DFT results

clean α-Al$_{2}$O$_{3}$(0001), surface Al atom (bonded to 3 O, and to F of the adsorbate; 0.5 Å above the adsorbate-free surface's top heavy atom) beside reacted MoF6 (split into F4Mo (on Al and O) and 2 × F (on Al)), surface concentration Γ = 0.73 nm⁻² by HSE06 ΔSCF on r2SCAN+rVV10 geometries (remark: its lab check passed, but had no case like this; other products may be lower) → Al 2p3/2 relative binding energy (substrate line set to zero) -0.17 eV